Calculated properties

## Sc5CNCl7 (No. 8), dopant pair: middle
DFT (r2SCAN) results
D(E) averaged from about 0.4 eV below to about 0.4 eV above EF: 0.213 states/eV per atom
binding energy Eb of the defect pair (negative for attraction): -0.103 eV

## InNbO4(001) slab (No. 13), film 10.3 angstroms in thickness
hybrid DFT (HSE06) results
calculated band gap Eg: 4.24 eV

## SrLaAsS (R3m), neutral La-on-Sr antisite, 28-atom cell
hybrid DFT (HSE06) results
calculated width of the largest electronic gap close to EF: 1.135 eV
calculated energy separation between the highest filled and lowest empty states: 0.000 eV

## CoNi2Zn (No. 166)
r2SCAN+rVV10 results
D(E) averaged from about 0.2 eV below to about 0.2 eV above EF: 0.980 states/eV per atom
⟨vF⟩: 3.314 10⁵ m/s
spin polarisation in the vicinity of the Fermi level: -66.24 %
maximum spin magnetic moment on a single atom: 1.990 Bohr magnetons

## MnRhNiGa (F-43m), (110) surface, 6.2 Å film
DFT (r2SCAN) results
⟨dNN⟩: 2.498 Å
slab thickness between the outermost nuclei: 4.416 Å
minimum atomic pair distance r_min: 2.408 Å

## CsMg3CdAs3 (No. 25), point defect Mg_{Cd} (q = 0), 32-atom cell, μi = μi(pure element)
DFT (r2SCAN) results
formation energy: -0.88 eV

## TaMo8(110) slab (No. 139), film 13.3 angstroms in thickness
HISS results
remark: doubtful: it includes the strain energy of another functional's geometry
surface energy σ: 3.54 J m⁻²

## MgSc5Ni4(110) slab (No. 123), film 4.5 angstroms in thickness
r2SCAN+rVV10 results
calculated band gap Eg: 0.00 eV

## Sr2SnO4 (No. 64), point defect Y_{Sr}, 1 out of 8
DFT (r2SCAN) results
unit-cell edge length a: 5.780 Å
b: 12.54 Å
c-axis length: 5.833 Å
avg. dopant–NN distance (8 neighbors): 2.598 Å
volumetric strain based on volume per atom: 1.571 %

## V6MoAl (No. 200), point defect Sn_{Al}, 1 out of 4
DFT (r2SCAN) results
unit-cell edge length a: 4.816 Å
avg. dopant–NN distance (12 neighbors): 2.753 Å
volumetric strain based on volume per atom: 1.245 %

## Be2CdSe3 (No. 9)
SCAN results
remark: doubtful: it includes the strain energy of another functional's geometry
formation enthalpy: -0.81 eV per atom

## AgCu2, (11-20) film, about 8 Å thick ({211} on the underlying cubic axes), with Rh for the outermost Ag
DFT-PBEsol results
remark: doubtful
D(E) averaged from about 0.2 eV below to about 0.2 eV above EF: 0.393 states/eV per atom

## MgSn4ZnO6, neutral Sn vacancy (site 1 of 4) in a sheet, 36-atom cell
DFT (r2SCAN) results
remark: doubtful
IP: 5.28 eV

## Au2Sb(0001) slab (No. 194), film 8.6 angstroms in thickness
DFT (r2SCAN) results
⟨dNN⟩: 2.741 Å
slab thickness between the outermost nuclei: 7.322 Å
minimum atomic pair distance r_min: 2.739 Å

## HfPdBi (No. 189)
PET-OMat-S (machine-learned potential) results
average volume per atom: 21.3 A^3/atom

## Cr3Ta2NbC6 (No. 156), point defect Cl_{C} (site 5 of 6), 1 out of 24
DFT-PBEsol results
unit-cell edge length a: 3.087 Å
c-axis length: 14.44 Å
avg. dopant–NN distance (6 neighbors): 2.439 Å
volumetric strain based on volume per atom: 2.268 %